DFT results

With DFT-r2SCAN, we obtain for In₂PdSr (170) (space group Cmcm, no. 63) a surface energy of 0.73 J/m².
With DFT-r2SCAN, we obtain for ZrHfSrBaO₆ (210) (space group F4̄3m, no. 216) a surface energy of 1.47 J/m².
Calculations on Cu₂TeSe₂ (001) (space group C2/m, no. 12) with r2SCAN+rVV10 (remark: perhaps lowered by a distortion) yield a surface energy of 0.20 J/m².
Calculations on PbHfB₂O₆ (0001) (space group R3̄, no. 148) with DFT-r2SCAN yield a surface energy of 0.42 J/m².
With r2SCAN+rVV10, we obtain for hexagonal antiperovskite BiBa₃N (101̄1) (remark: may be polar) a surface energy of 0.64 J/m².
With DFT-r2SCAN, we obtain for In₅ZnZr₆ (001) (space group Cmmm, no. 65) a surface energy of 1.78 J/m².
With r2SCAN+rVV10, we obtain for BiSe₂ (312̄) (space group C2/m, no. 12) a surface energy of 0.45 J/m².
With r2SCAN+rVV10, we obtain for the (310) surface of Ga3AlP4 (space group P-43m) a surface energy of 1.31 J/m².
With DFT-r2SCAN, we obtain for the (211) surface of VRh4Pt4 (space group I4/mmm) a surface energy of 2.48 J/m².
With DFT-r2SCAN, we obtain for ZnMgTeSe (100) (space group Pca2₁, no. 29) a surface energy of 0.38 J/m².
Calculations on Ti₅Si₃ (0001) (space group P6₃/mcm, no. 193) with DFT-r2SCAN yield a surface energy of 2.15 J/m².
Calculations on Y₂TeS (011̄2) (space group R3m, no. 160) with r2SCAN+rVV10 yield a surface energy of 1.04 J/m².